Computed values

When SbSCl [Pnma] is calculated with r2SCAN+rVV10, the effective hole mass m_h* along the direction of largest mass is 1.34 mₑ, the m*_DOS,h is 1.29 mₑ, the separation ΔE between the top valence band and the next lower band at the hole band edge is 0.63 eV and the minimum splitting between the top two valence bands near the VBM is 0.39 eV.
When Sr3GaN3 [P6_3/m] is calculated with r2SCAN+rVV10, the effective hole mass m_h* along the direction of largest mass is 11.75 mₑ, the separation ΔE between the top valence band and the next lower band at the hole band edge is 0.11 eV, the smallest splitting between the lowest and next conduction bands near the conduction band minimum is 1.34 eV, the minimum splitting between the top two valence bands near the VBM is 0.00 eV and the limited electron density-of-states effective mass is 0.25 mₑ.
When Li2PbGeS4 [I-42m] is calculated with r²SCAN, the effective hole mass m_h* along the direction of largest mass is 0.93 mₑ, the separation ΔE between the top valence band and the next lower band at the hole band edge is 0.81 eV, the smallest splitting between the lowest and next conduction bands near the conduction band minimum is 0.28 eV, the minimum splitting between the top two valence bands near the VBM is 0.20 eV, the splitting between the spin-up and spin-down conduction band minima is 0.00 eV and the absolute VBM offset between spin channels is 0.00 eV.
We ran r²SCAN on Na2Pb2O3 [C2/c] and found that its effective hole mass m_h* along the direction of largest mass is 6.20 mₑ, its separation ΔE between the top valence band and the next lower band at the hole band edge is 0.28 eV, its smallest splitting between the lowest and next conduction bands near the conduction band minimum is 0.54 eV, its minimum splitting between the top two valence bands near the VBM is 0.09 eV, its splitting between the spin-up and spin-down conduction band minima is 0.00 eV and its absolute VBM offset between spin channels is 0.00 eV.
We ran r²SCAN on KYS2 [R-3m] and found that its effective hole mass m_h* along the direction of largest mass is 4.18 mₑ, its separation ΔE between the top valence band and the next lower band at the hole band edge is 0.00 eV, its minimum direct CB1–CB2 splitting near the CBM is 2.38 eV, its minimum splitting between the top two valence bands near the VBM is 0.00 eV, its splitting between the spin-up and spin-down conduction band minima is 0.00 eV and its absolute VBM offset between spin channels is 0.00 eV.
When InGaTeO6 [P312] is calculated with r²SCAN, the effective hole mass m_h* along the direction of largest mass is 25.779 mₑ and the separation ΔE between the top valence band and the next lower band at the hole band edge is 0.35 eV.
When TcSeS [F-43m] is calculated with r²SCAN, the effective hole mass m_h* along the direction of largest mass is 0.53 mₑ, the m*_DOS,h is 1.08 mₑ, the separation ΔE between the top valence band and the next lower band at the hole band edge is 0.00 eV and the minimum splitting between the top two valence bands near the VBM is 0.00 eV.
When Sr2ThMn2As4 [R-3m] is calculated with r²SCAN, the effective hole mass m_h* along the direction of largest mass is 16.3 mₑ, the separation ΔE between the top valence band and the next lower band at the hole band edge is 0.00 eV, the smallest splitting between the lowest and next conduction bands near the conduction band minimum is 0.51 eV and the minimum splitting between the top two valence bands near the VBM is 0.00 eV.
We ran r2SCAN+rVV10 on NiAs-type MgTe and found that its effective hole mass m_h* along the direction of largest mass is 1.74 mₑ, its separation ΔE between the top valence band and the next lower band at the hole band edge is 0.13 eV, its smallest splitting between the lowest and next conduction bands near the conduction band minimum is 4.47 eV and its minimum splitting between the top two valence bands near the VBM is 0.02 eV.
We ran r²SCAN on ZnInO(BO3) [C2/m] (remark: or more) and found that its effective hole mass m_h* along the direction of largest mass is 50 mₑ.
When SbBr3 [R3c] is calculated with r2SCAN+D3, the effective hole mass m_h* along the direction of largest mass is 0.617 mₑ, the separation ΔE between the top valence band and the next lower band at the hole band edge is 0.90 eV, the heavier-to-lighter carrier mean effective mass ratio is 1.38 and the heavier-carrier mean m* is 0.85 mₑ.
When BiSbSe2Br2 [P3m1] is calculated with r2SCAN+rVV10, the effective hole mass m_h* along the direction of largest mass is 1.27 mₑ, the m*_DOS,h is 3.42 mₑ, the separation ΔE between the top valence band and the next lower band at the hole band edge is 0.77 eV, the minimum splitting between the top two valence bands near the VBM is 0.28 eV and the average in-plane m_h* is 1.27 mₑ.